Crystal; System; Functional; Remark; Result
one Li atom on free-standing graphene with a divacancy rebuilt as three pentagons and three heptagons; at the transition state for passing through; r2SCAN+rVV10; -; "distance from the sheet's mid-plane 0.00 Å; Bader charge of Li 0.84 e; Hirshfeld moment of Li 0.00 μB; net spin moment 0 μB; shortest Li-C distance 1.68 Å; deformation energy of the sheet 0.70 eV"
free-standing monolayer 1H-MoS2 with one Nb_Mo substitutional defect and one adsorbed Cr atom; where the adatom comes to rest; r2SCAN+rVV10; this method missed its lab check; distance from the sheet's mid-plane 2.98 Å
one Kr atom on free-standing graphene with a ten-atom hole (two fused rings) whose 8 rim atoms each carry one H; in its physisorption well; r2SCAN+rVV10; -; "distance from the sheet's mid-plane 2.32 Å; lateral distance from the defect's centre 0.03 Å; Bader charge of Kr 0.01 e; shortest distance from the guest Kr to the sheet's H 3.21 Å; shortest distance from the guest Kr to the sheet's C 3.91 Å; largest displacement of an atom of the sheet 0.13 Å"
single Al adatom on a free-standing pristine 1H-NbS2 monolayer; where the adatom comes to rest; rev-vdW-DF2; the same calculation in r2SCAN+rVV10 missed its lab check; distance from the sheet's mid-plane 2.90 Å